Within r²SCAN, ordered Zr₂Sn₀.₅Ge₀.₅ in Imma, #74 is found to have a unit cell dimension a of 5.720 Å, a unit-cell parameter b of 5.744 Å, a lattice parameter c of 15.79 Å, a volumetric mass density of 7.121 g/cc and an average distance from each atom to its closest neighbor of 2.862 Å.

NiPt2Au9 in C2/m (+1.5% biaxial strain in the (001) plane) was studied in r²SCAN, where its unit cell dimension a equals 5.032 Å, its unit-cell parameter b equals 8.712 Å, its lattice parameter c equals 9.317 Å, its volumetric mass density equals 18.36 g/cc, its average distance from each atom to its closest neighbor equals 2.793 Å and its shortest bond length from Ni to its first coordination sphere equals 2.748 Å.

L11 PtCu was studied in r²SCAN, where its unit cell dimension a equals 2.716 Å, its lattice parameter c equals 12.79 Å, its volumetric mass density equals 15.77 g/cc, its average distance from each atom to its closest neighbor equals 2.646 Å, its shortest bond length from Pt to its first coordination sphere equals 2.646 Å and its longest Pt bond length in the first coordination shell equals 2.716 Å. Measurements on PtCu (R-3m) find a = 2.7, c = 12.9 Å (L1_1 (rhombohedral, ordered)). Measurements on PtCu (hongshiite, R-3m) find a density of 15.75 g/cm³.

As6 B7 N1 in R3, #146 was studied in r²SCAN, where its unit cell dimension a equals 8.643 Å, its lattice parameter c equals 8.012 Å, its volumetric mass density equals 5.182 g/cc and its average distance from each atom to its closest neighbor equals 1.893 Å.

Within r2SCAN+D3(BJ), 1T-SiTe2 in P-3m1 is found to have a unit cell dimension a of 3.778 Å, a lattice parameter c of 6.750 Å, a volumetric mass density of 5.638 g/cc, an average distance from each atom to its closest neighbor of 2.709 Å and a mean separation ⟨d⟩ between tellurium and its 3 closest neighbors of 2.709 Å. Measurements on SiTe2 (CdI2 type, P-3m1) find a density of 4.39 g/cm³ (pycnometry).

ordered Mg₀.₅Zn₀.₅O in P4/nmm, #129 (at p = 1.5 GPa) was studied in r²SCAN, where its unit cell dimension a equals 2.990 Å, its lattice parameter c equals 8.453 Å, its volumetric mass density equals 5.346 g/cc, its average distance from each atom to its closest neighbor equals 2.095 Å, its shortest bond length from Zn to its first coordination sphere equals 2.115 Å and its longest Zn bond length in the first coordination shell equals 2.139 Å.

Within r²SCAN, ordered Sn₀.₂₅Si₀.₇₅ in P3m1, #156 is found to have a unit cell dimension a of 4.025 Å, a lattice parameter c of 6.688 Å, a volumetric mass density of 3.592 g/cc, an average distance from each atom to its closest neighbor of 2.422 Å, a shortest bond length from Si to its first coordination sphere of 2.362 Å and a longest Si bond length in the first coordination shell of 2.607 Å.

K1 N1 O2 in C2, #5 was studied in GGA-PBEsol, where its unit cell dimension a equals 7.069 Å, its unit-cell parameter b equals 4.692 Å, its lattice parameter c equals 4.587 Å, its volumetric mass density equals 1.944 g/cc, its average distance from each atom to its closest neighbor equals 1.633 Å and its angle between the a and c axes of the conventional cell equals 107.2 °. Measurements on K1 N1 O2 (phase not stated) find a density of 1.9 g/cm³ (specific gravity).

P1 Rh1 Se1 in P2₁3, #198 was studied in r²SCAN, where its unit cell dimension a equals 5.825 Å, its volumetric mass density equals 7.153 g/cc and its average distance from each atom to its closest neighbor equals 2.326 Å. Measurements on P1 Rh1 Se1 (P213) find a = 5.795 Å (pyrite type, 298 K, ordered) and a density of 7.26 g/cm³ (pyrite type, 298 K, ordered, X-ray density).

Within r²SCAN, Bi2 Hf1 O6 Sr1 in R3, #146 (at p = 4 GPa) is found to have a unit cell dimension a of 5.965 Å, a volumetric mass density of 8.652 g/cc, an average distance from each atom to its closest neighbor of 2.163 Å and an avg. NN distance at the Hf site (6 neighbors) of 2.101 Å.

Au1 F1 Ra1 Se1 in P4/nmm, #129 (-1% equibiaxial strain in (110)) was studied in HSE, where its unit cell dimension a equals 4.476 Å, its lattice parameter c equals 9.335 Å, its volumetric mass density equals 9.253 g/cc, its average distance from each atom to its closest neighbor equals 2.744 Å, its shortest bond length from Ra to its first coordination sphere equals 2.728 Å and its longest Ra bond length in the first coordination shell equals 2.728 Å.

Ra2AuInO4 in P4/mmm (-0.75% biaxial strain in the (110) plane) was studied in HSE, where its unit cell dimension a equals 4.211 Å, its lattice parameter c equals 8.502 Å, its volumetric mass density equals 9.118 g/cc, its average distance from each atom to its closest neighbor equals 2.253 Å, its shortest bond length from In to its first coordination sphere equals 2.106 Å and its longest In bond length in the first coordination shell equals 2.261 Å.

Within r²SCAN, CaIrO3-type MgGeO₃ is found to have a unit cell dimension a of 2.809 Å, a unit-cell parameter b of 9.342 Å, a lattice parameter c of 6.931 Å, a volumetric mass density of 5.292 g/cc, an average distance from each atom to its closest neighbor of 1.929 Å and a mean separation ⟨d⟩ between germanium and its 6 closest neighbors of 1.905 Å. When MgGeO3 (ilmenite, R-3) is measured, the density is 4.97 g/cm³.

Within r²SCAN, Ba4 Po1 Te3 in Pm3̄m, #221 is found to have a unit cell dimension a of 7.098 Å, a volumetric mass density of 5.298 g/cc, an average distance from each atom to its closest neighbor of 3.549 Å, a shortest bond length from Ba to its first coordination sphere of 3.549 Å and a longest Ba bond length in the first coordination shell of 3.549 Å.

Al2 As3 B1 in I4̄m2, #119 (+0.75% equibiaxial strain in (001)) was studied in r²SCAN, where its unit cell dimension a equals 3.804 Å, its lattice parameter c equals 16.50 Å, its volumetric mass density equals 4.028 g/cc, its average distance from each atom to its closest neighbor equals 2.314 Å, its shortest bond length from As to its first coordination sphere equals 2.216 Å and its longest As bond length in the first coordination shell equals 2.425 Å.

Within HSE, Ba4SrTe5 in R-3m is found to have a unit cell dimension a of 4.931 Å, a lattice parameter c of 60.41 Å, a volumetric mass density of 4.991 g/cc, an average distance from each atom to its closest neighbor of 3.477 Å, a shortest bond length from Ba to its first coordination sphere of 3.510 Å and a longest Ba bond length in the first coordination shell of 3.510 Å.

Within r²SCAN, Ba2 Sb1 in I4/mmm, #139 (under uniaxial strain of -1% in the [110] direction) is found to have a unit cell dimension a of 5.222 Å, a lattice parameter c of 19.06 Å, a volumetric mass density of 5.067 g/cc, an average distance from each atom to its closest neighbor of 3.580 Å, a shortest bond length from Ba to its first coordination sphere of 3.545 Å and a longest Ba bond length in the first coordination shell of 3.817 Å. Measurements on unstrained Ba2 Sb1 (La2Sb type, I4/mmm) find a = 5.22, c = 18.46 Å (X-ray diffraction) and a density of 5.23 g/cm³ (X-ray diffraction).

Cd3 Li1 O4 Rb1 in Cm, #8 (under uniaxial strain of +0.5% in the [010] direction) was studied in HSE, where its unit cell dimension a equals 11.99 Å, its unit-cell parameter b equals 3.700 Å, its lattice parameter c equals 8.687 Å, its volumetric mass density equals 5.832 g/cc, its average distance from each atom to its closest neighbor equals 2.180 Å and its shortest bond length from Li to its first coordination sphere equals 1.968 Å.

Within GGA-PBEsol, ordered Mg₀.₅Cd₀.₂₅Zn₀.₂₅O in R3m, #160 is found to have a unit cell dimension a of 3.065 Å, a lattice parameter c of 30.51 Å, a volumetric mass density of 5.827 g/cc, an average distance from each atom to its closest neighbor of 2.149 Å, a shortest bond length from O to its first coordination sphere of 2.110 Å and a longest O bond length in the first coordination shell of 2.327 Å.

Within r²SCAN, Ni2 Sc1 Zn1 in Immm, #71 is found to have a unit cell dimension a of 4.225 Å, a unit-cell parameter b of 4.226 Å, a lattice parameter c of 5.986 Å, a volumetric mass density of 7.076 g/cc, an average distance from each atom to its closest neighbor of 2.589 Å and a mean separation ⟨d⟩ between zinc and its 8 closest neighbors of 2.589 Å.

Within r²SCAN, rock-salt MgO is found to have a unit cell dimension a of 4.195 Å, a volumetric mass density of 3.627 g/cc, an average distance from each atom to its closest neighbor of 2.097 Å and a mean separation ⟨d⟩ between magnesium and its 6 closest neighbors of 2.097 Å. In the lab, MgO (Fm-3m) shows a = 4.213 Å (bulk) and a density of 3.56 g/cm³ (periclase, synthetic).

Within r²SCAN, Ga3 Ni2 Ru1 in P4/mmm, #123 is found to have a unit cell dimension a of 2.998 Å, a lattice parameter c of 8.346 Å, a volumetric mass density of 9.463 g/cc and an average distance from each atom to its closest neighbor of 2.525 Å.

Within HSE, ordered Cd₀.₂Zn₀.₈S₀.₆Te₀.₄ in R3m, #160 (at p = 2 GPa) is found to have a unit cell dimension a of 4.061 Å, a lattice parameter c of 49.95 Å, a volumetric mass density of 5.066 g/cc, an average distance from each atom to its closest neighbor of 2.399 Å, a shortest bond length from Te to its first coordination sphere of 2.564 Å and a longest Te bond length in the first coordination shell of 2.784 Å.

Within GGA-PBEsol, ordered LaNiGe₀.₅Si₀.₅ in P6̄m2, #187 is found to have a unit cell dimension a of 4.051 Å, a lattice parameter c of 8.534 Å, a volumetric mass density of 6.791 g/cc and an average distance from each atom to its closest neighbor of 2.609 Å.

ordered In₀.₅Ga₀.₂₅Al₀.₂₅Sb₀.₇₅As₀.₂₅ in P1, #1 (+2% equibiaxial strain in (001)) was studied in r²SCAN, where its unit cell dimension a equals 6.368 Å, its unit-cell parameter b equals 6.370 Å, its lattice parameter c equals 7.549 Å, its volumetric mass density equals 5.162 g/cc, its average distance from each atom to its closest neighbor equals 2.614 Å and its shortest bond length from Al to its first coordination sphere equals 2.497 Å.

Ra2AsI in R-3m (-3% uniaxial strain along [11-20]) was studied in r²SCAN, where its unit cell dimension a equals 4.970 Å, its lattice parameter c equals 26.07 Å, its volumetric mass density equals 5.953 g/cc, its average distance from each atom to its closest neighbor equals 3.460 Å, its shortest bond length from As to its first coordination sphere equals 3.337 Å and its longest As bond length in the first coordination shell equals 3.375 Å.

Within r²SCAN, PtAg3 in Pm-3m (+3% uniaxial strain along [111]) is found to have a unit cell dimension a of 4.070 Å, a volumetric mass density of 12.79 g/cc, an average distance from each atom to its closest neighbor of 2.841 Å, a shortest bond length from Pt to its first coordination sphere of 2.841 Å, a longest Pt bond length in the first coordination shell of 2.914 Å and a mean strain normal to the load axis of -0.843 %.

Within r²SCAN, SrHgSi in P63/mmc (+1.6% uniaxial strain along [0001]) (remark: doubtful: the k-mesh, or the interpolation on it, may be too coarse) is found to have a unit cell dimension a of 4.480 Å, a shortest bond length from Hg to its first coordination sphere of 2.586 Å, a longest Hg bond length in the first coordination shell of 2.586 Å and a mean strain normal to the load axis of -0.213 %.

Ba3 Bi2 Ca3 H3 Sb1 in R32, #155 was studied in HSE, where its unit cell dimension a equals 9.070 Å, its lattice parameter c equals 14.76 Å, its volumetric mass density equals 5.093 g/cc, its average distance from each atom to its closest neighbor equals 2.734 Å, its shortest bond length from Sb to its first coordination sphere equals 2.999 Å and its longest Sb bond length in the first coordination shell equals 2.999 Å.

Within r²SCAN, ordered Cd₀.₁₂₅Hg₀.₁₂₅Zn₀.₇₅S in P3m1, #156 is found to have a unit cell dimension a of 3.879 Å, a lattice parameter c of 25.76 Å, a volumetric mass density of 4.758 g/cc and an average distance from each atom to its closest neighbor of 2.364 Å.

Within r²SCAN, NaLiCdO2 in C2/m is found to have a unit cell dimension a of 11.56 Å, a unit-cell parameter b of 3.377 Å, a lattice parameter c of 6.632 Å, a volumetric mass density of 4.509 g/cc, an average distance from each atom to its closest neighbor of 2.045 Å and an angle between the a and c axes of the conventional cell of 97.49 °.

Al1 As2 B1 in Pmm2, #25 (+3% equibiaxial strain in (001)) was studied in HSE, where its unit cell dimension a equals 3.770 Å, its unit-cell parameter b equals 11.70 Å, its lattice parameter c equals 5.042 Å, its volumetric mass density equals 4.204 g/cc, its average distance from each atom to its closest neighbor equals 2.210 Å and its shortest bond length from As to its first coordination sphere equals 2.104 Å.